Calculated properties

compound & symmetry & system & method & margin from the conduction edge up to the lowest empty d level by G0W0 from r2SCAN [eV] \\
\hline
Mg$_{3}$CoO$_{4}$ & Pm-3m, cubic & start: r²SCAN & spin-polarised G₀W₀@r2SCAN & 0.00 \\